BLYP+D3 run on (010) Cd3S2Se surface [Cc, no. 9], thickness t = 10.9 Å finished: ionization potential (IP) = 5.5 eV
DFT-r2SCAN run on (110) RaTe surface [Fm-3m, no. 225], thickness t = 12.6 Å finished: ionization potential (IP) = 3.9 eV
DFT-PBEsol run on huanzalaite (MgWO4), (001) face, thickness t = 4.9 Å finished: ionization potential (IP) = 7.8 eV
DFT-HSE06 run on (001) scheelite-type SrZnF4 surface, thickness t = 11.6 Å finished: ionization potential (IP) = 9.6 eV
DFT-r2SCAN run on (101) ScTe4 surface [P4/mcc, no. 124], thickness t = 9.7 Å finished: ionization potential (IP) = 5.2 eV
DFT-PBEsol run on CuCd2GaS4 [Cm], (010) surface, 7.8 Å film finished: ionization potential (IP) = 5.2 eV
SCAN+rVV10 run on (010) PbSn5Te6 surface [C2/m, no. 12], thickness t = 20.1 Å finished: ionization potential (IP) = 4.5 eV
DFT-HSE06 run on (10-10) 2H-AgAlO2 surface, thickness t = 12.5 Å finished: ionization potential (IP) = 5.9 eV
DFT-PBEsol run on KBiSSe [R3m], (11-20) surface, 8.3 Å film finished: ionization potential (IP) = 4.5 eV
DFT-PBEsol run on (001) ordered Mg0.5Zn0.5S surface [Pnma, no. 62], thickness t = 20.6 Å finished: ionization potential (IP) = 5.8 eV
r²SCAN+rVV10 run on Lu2PbCl2 [R-3m, no. 166], two-dimensional structure, layer number N = 1 finished: ionization potential (IP) = 3.4 eV
DFT-PBEsol run on (100) RbLi2F3 surface [I4/mmm, no. 139], thickness t = 7.7 Å finished: ionization potential (IP) = 6.9 eV
DFT (LDA) run on Ta2WMoO11 [R3m, no. 160], two-dimensional structure, 2L (remark: doubtful) finished: ionization potential (IP) = 9.2 eV
DFT-HSE06 run on (100) epsilon-HFeO2 surface, thickness t = 8.3 Å (remark: doubtful: this k-mesh is coarse for a metal) finished: ionization potential (IP) = 7.0 eV
r²SCAN+D4 run on InSbS [C2/m, no. 12], two-dimensional structure, 4L finished: ionization potential (IP) = 5.3 eV
HISS run on (001) TiVO4 surface [P21/m, no. 11], thickness t = 17.9 Å finished: ionization potential (IP) = 7.4 eV
HSEsol run on (010) Rb2NaMnO4 surface [P21/m, no. 11], thickness t = 8.9 Å finished: ionization potential (IP) = 5.3 eV
sX-LDA run on (11-20) CdCN2 surface [R-3m, no. 166], thickness t = 5.3 Å finished: ionization potential (IP) = 5.7 eV
DFT (LDA) run on (110) K5AuCl4 surface [C2/m, no. 12], thickness t = 12.6 Å finished: ionization potential (IP) = 5.5 eV
rVV10 run on Hf3Zr2SSe9 [Cm], sheet, 1 layer finished: ionization potential (IP) = 5.7 eV
DFT-PBEsol run on NiBiO4 [I41md], (110) surface, 4.7 Å film finished: ionization potential (IP) = 6.5 eV
DFT-HSE06 run on W2Mo3Se10, sheet finished: ionization potential (IP) = 5.6 eV
SG4 run on (11-20) Mg2HgZnTe4 surface [P3m1, no. 156], thickness t = 11.2 Å finished: ionization potential (IP) = 5.2 eV
r²SCAN+rVV10+SOC run on (110) Cs2RbGaF6 surface [Fm-3m, no. 225], thickness t = 6.5 Å finished: ionization potential (IP) = 7.0 eV